First-principles data

According to rSCAN, NaLiS [F-43m] has a formation energy of -1.32 eV per atom. According to r²SCAN, TaAg<sub>2</sub>Cu<sub>3</sub> [P4mm] (at 8 GPa) has a lattice constant a of 2.770 Å, a lattice constant c of 10.78 Å, a density of 11.79 g/cm³, a mean distance to the nearest neighbour of 2.577 Å, a shortest distance from Ag to its first shell of neighbours of 2.650 Å and a longest distance from Ag to its first shell of neighbours of 3.203 Å.